Simulation summary

the intermediate in the aqueous oxidation of the Si-H bond of SiH(SiH3)2-H (a cluster model of silicon) by H2O2 with NH3 (3 further explicit waters, etchant at 1 mol/L, its parts already together, multistep oxidation; at this point: adduct) was studied in ωB97M-V/SMD//B3LYP-D4, where its Si-H Wiberg bond order (bond to the leaving group) equals 0.91, its intrinsic atomic orbital charge on the central Si equals 0.37 e, its intrinsic atomic orbital charge on the leaving H equals -0.16 e and its Si-O Wiberg bond order (new bond) equals 0.30.
An O atom (of a hydroxyl; neighbours Ga at 1.90 Å (which has 4 O), Zn at 2.00 Å (4 O); H at 0.975 Å; 0.97 Å from the defect) at an O vacancy holding two H (charge +2; as one H on metal and a hydroxyl; the missing O was bonded to 2 Ga and 1 Zn; nearest metals Ga at 1.9 Å, Ga at 2.0 Å, Zn at 2.9 Å, Ga at 3.3 Å and Ga at 3.3 Å) in amorphous mixed oxide of indium, gallium and zinc in the atomic proportions 1:3:2 was studied in LAK on r2SCAN geometries (remark: such values missed their lab check; a learned potential made the glass; the sign means little, as η is near 1), where its quadrupole coupling C_Q of ¹⁷O equals 6.52 MHz and its field-gradient asymmetry η equals 0.91.
a pair of neutral Br and Hf atoms in vacuum (lowest-energy state found, with respect to the isolated atoms) was studied in scalar-relativistic LDA (remark: not checked against measurements; lacks spin-orbit coupling, which matters here), where its interaction energy (1.1 Å apart) equals 126.7 eV, its interaction energy (1.2 Å apart) equals 82.19 eV, its interaction energy (1.3 Å apart) equals 53.30 eV, its interaction energy (1.4 Å apart) equals 33.42 eV, its interaction energy (1.5 Å apart) equals 20.19 eV and its interaction energy (1.6 Å apart) equals 11.27 eV.
the reaction NH3* + Cl* → NH2* + HCl* on Si-terminated ZrSi2(021) (axes c < a < b) was studied in optB88-vdW//rev-vdW-DF2 (remark: the same calculation in rev-vdW-DF2 missed its lab check), where its activation barrier from the separately adsorbed reactants equals 1.27 eV.
A surface Rh atom (bonded to H and 9 Rh; level with the adsorbate-free surface's top heavy atom; one of 6 alike) beside reacted AsH3 (split into As (on Rh) and 3 × H (on Rh)) on bare Rh(111) surface (at a coverage of 1.01/nm²) was studied in r2SCAN ΔSCF on r2SCAN+rVV10 geometries (remark: its lab check passed, but had no case like this; other products may be lower), where its core-level Rh 3d5/2 binding energy (from the Fermi level, calibrated to one measured line) equals 306.83 eV, its core-level Rh 3d5/2 binding-energy shift (relative to the substrate's own line) equals -0.39 eV, its initial-state part of the Rh 3d5/2 shift (relative to the substrate's own line) equals -0.44 eV and its final-state (screening) part of the Rh 3d5/2 shift (relative to the substrate's own line) equals 0.05 eV.
Within ωB97M-V/SMD//B3LYP-D4, the wet-etch reaction in which aqueous OH⁻ breaks the Si-Si bond of silicon modeled as a SiF3-SiH3 cluster (3 extra explicit H2O, [etchant] = 1 M, associative pathway) (remark: this method missed its lab check; no saddle was found, so a constrained structure stands in for it) is found to have a Gibbs energy of the first transition state relative to the separated reactants (Si-O forms, 25 °C) of 41.1 kJ/mol.
Be_Zn in ZnInGaO4 (IGZO) (space group R3m, No. 160) was studied in DD-RSH-CAM (remark: this charge state isn't settled), where its distance from the Be atom to its nearest neighbour, O (charge +4) equals 1.55 Å, its displacement of the Be atom from the lattice site (charge +4) equals 0.97 Å, its distance from the Be atom to its nearest neighbour, O (charge +3) equals 1.60 Å, its displacement of the Be atom from the lattice site (charge +3) equals 0.73 Å, its distance from the Be atom to its nearest neighbour, O (charge 0) equals 1.74 Å and its displacement of the Be atom from the lattice site (charge 0) equals 0.05 Å.
Within scalar-relativistic r2SCAN, a pair of neutral Ir and Pb atoms in vacuum (lowest-energy electronic solution found, head-on encounter, energy as E_CM) (remark: not checked against measurements) is found to have a distance of closest approach (at 300 eV) of 1.049 Å, a distance of closest approach (at 1000 eV) of 0.797 Å and a distance of closest approach (at 3000 eV) of 0.599 Å.
O_N in AlN (aluminium nitride) (lowest-energy structure taken separately for each charge) was studied in HSE06 (remark: not checked against measurements), where its lowest principal value of the elastic dipole (positive if it expands the crystal) (charge +1, Fermi level at the valence band top) equals -4.3 eV, its middle principal value of the elastic dipole (positive if it expands the crystal) (charge +1, Fermi level at the valence band top) equals -4.3 eV and its highest principal value of the elastic dipole (positive if it expands the crystal) (charge +1, Fermi level at the valence band top) equals 4.3 eV.
Within r²SCAN, Cl substituting for Al at the (101)[010] symmetric tilt grain boundary in θ-CuAl2 (substituting for Al 1.9 Å from the boundary plane, one solute atom per 0.92 nm²) (remark: not checked against measurements; a lower structure of the clean boundary exists; the solute relaxes over 1 Å off that site) is found to have a segregation energy from a substitutional site in bulk CuAl2 (negative if bound) of -0.39 eV.
Within scalar-relativistic r2SCAN, an isolated pair of neutral Rb and Rh atoms (lowest electronic state found, classical scattering by the repulsive part of the potential, Rb striking Rh at rest, by laboratory energy) (remark: not checked against measurements) is found to have a nuclear stopping cross section (at 183 eV) of 415 eV Å², a nuclear stopping cross section (at 549 eV) of 817 eV Å², a nuclear stopping cross section (at 1831 eV) of 1540 eV Å² and a nuclear stopping cross section (at 5492 eV) of 2410 eV Å².
The etch step *Ir + *OH + HF(g) → *Ir-F + H2O(g) (HF turning OH into H2O; once the site has reacted with 1 HF) on Ir(111), with a quarter layer of O in fcc hollows (2×2) (1.02 nm^2 surface supercell) was studied in rev-vdW-DF2//r2SCAN+rVV10 (remark: not checked against measurements; no saddle was found), where its overall barrier (largest rise from any state to a later one, desorption included) equals 1.24 eV.
the gas-phase dissociation HfI⁺ → Hf + I⁺ was studied in ωB97M-V//ωB97X-D3(BJ) (remark: not checked against measurements; includes a large, rough spin-orbit shift; spin-contaminated; an atom's spin-orbit lowering may be too small), where its dissociation energy at 0 K equals 6.82 eV.
one Zn atom on free-standing monolayer 1H-WS2 with one W vacancy was studied in r2SCAN+rVV10 (remark: this method missed its lab check), where its binding energy (at its deepest site, against the free atom, positive if bound) equals 3.44 eV, its energy relative to bulk Zn (at its deepest site) equals -1.76 eV and its energy relative to an adatom on the pristine sheet (at its deepest site) equals -3.27 eV.
Within r2SCAN-D4//ωB97X-D3(BJ), the gas-phase dissociative ionization e⁻ + n-C5H12 → nPr + C2H5⁺ + 2 e⁻ (parent molecule: pentane) is found to have a thermochemical threshold energy at 0 K of 11.59 eV.
Within LC-ωPBE-D3(BJ)/SMD//B3LYP-D4, the aqueous cleavage of the Si-O bond of SiF3-OSi(OH)3 (a cluster model of SiO2) by water (helped by H2PO4⁻) (3 further explicit waters, etchant at 1 mol/L, associative path) (remark: this method missed its lab check; the vibrations don't confirm a saddle) is found to have a Gibbs energy of the first transition state relative to the separated reactants (Si-O forms, 25 °C) of 9.4 kJ/mol.